Calculations on a Na_Ti center in D019 Ti3In (5.56% Na-doped) with HSE06 yield a DOS near E_F (about ±0.4 eV) of 0.713 states/eV per atom.